{"formula": "the reaction Ru(Me-amd)2(CO)2* + O* → Ru(CH3NC(CH3)NCH2)(Me-amd)(CO)2* + OH* on Ru(0001)", "case": "Me-amd: N,N'-dimethylacetamidinate", "xc": "harmonic transition-state theory on r2SCAN+rVV10//rev-vdW-DF2", "remark": "the same calculation in rev-vdW-DF2 missed its lab check on barriers", "log10 of the forward rate constant in s⁻¹ (200 °C, per site at unit coverages)": -3.1, "log10 of the forward rate constant in s⁻¹ (300 °C, per site at unit coverages)": -0.2, "log10 of the forward rate constant in s⁻¹ (400 °C, per site at unit coverages)": 1.8, "log10 of the backward rate constant in s⁻¹ (300 °C, per site at unit coverages)": -7.1}
{"formula": "bond scission of adsorbed SiHN(CH3)2 that gives SiN(CH3)2* and H* on molybdenum (321)", "xc": "harmonic transition-state theory on rev-vdW-DF2", "remark": "this method missed its lab check on barriers", "log10 of the forward rate constant in s⁻¹ (200 °C)": 12.9, "log10 of the forward rate constant in s⁻¹ (300 °C)": 13.0, "log10 of the forward rate constant in s⁻¹ (400 °C)": 13.0, "log10 of the backward rate constant in s⁻¹ (300 °C, per site at unit coverages)": 7.6}
{"formula": "bond scission of adsorbed CH2CHCO that gives CHCHCO* and H* on rhodium (111)", "xc": "harmonic transition-state theory on RPBE//rev-vdW-DF2", "log10 of the forward rate constant in s⁻¹ (200 °C)": 7.4, "log10 of the forward rate constant in s⁻¹ (300 °C)": 8.4, "log10 of the forward rate constant in s⁻¹ (400 °C)": 9.1, "log10 of the backward rate constant in s⁻¹ (300 °C, per site at unit coverages)": 8.2}